Within r²SCAN, Ba6Mg11F34 in P-1 is found to have a G-modulus of 38 GPa and a modulus of elasticity of 96 GPa. Within r²SCAN, Cu4Ti3O8 in R-3m is found to have a formation energy of -2.11 eV per atom. Within r²SCAN, Re5Tc2CN2 in P-6m2 is found to have a calculated density of 16.58 g cm⁻³, a ΔE vs. competing phases of 1 meV/atom, a cohesion energy of 6.89 eV per atom and a N(E_F) of 0.32 per eV per atom. Within r²SCAN, Pa2Ni9P in Immm is found to have a volume per atom of 13.0 Å3/atom. Within r²SCAN, LaBiO4 in P2_1 is found to have a net spin moment of 0.00 μ_B/atom. Within r²SCAN, ordered TiFe2Sn0.5Si0.5 (112) in P4/mmm is found to have a work function Φ of 4.57 eV. Within r²SCAN, ScMo2In2C2 in P63/mmc is found to have a formation energy of -0.31 eV per atom. YThCo10 in Cmmm was studied in r²SCAN, where its formation energy equals -0.06 eV per atom. The (100) surface of Ti7Ni3Pt6N3 in Pm-3m (no spin) was studied in PBEsol, where its surface energy equals 2.11 J/m². The (100) surface of KGaSe2 in I4/mcm was studied in r²SCAN, where its surface energy equals 0.26 J/m². Within r²SCAN, Cs3SbO (111) in P-4m2 is found to have a surface energy of 0.14 J/m². TaFeRuAl in P4/nmm was studied in r²SCAN, where its volume per atom equals 13.6 Å3/atom. Nb2MoBC2 in Cmcm was studied in r²SCAN, where its calculated band gap E_g equals 0.00 eV. Within r²SCAN, Mn3FeGe2 in Ibam is found to have a calculated density of 6.95 g cm⁻³, a ΔE vs. competing phases of 8 meV/atom, a cohesion energy of 3.85 eV per atom and a N(E_F) of 0.70 per eV per atom. The (110) surface of ZnO in F-43m was studied in r²SCAN, where its surface energy equals 1.15 J/m². Within r²SCAN, Sr2YTaO6 (010) in P2_1/c is found to have an E_ad (intact H2, r2SCAN) of -0.18 eV.